First-principles data

compound; symmetry; system; functional; D(E) averaged from about 0.4 eV below to about 0.4 eV above EF [states/eV per atom]
Ta₂Se; P4/nmm; Ge_Ta defect (13-fold site), dopant: Ge, 25%; LDA; 0.497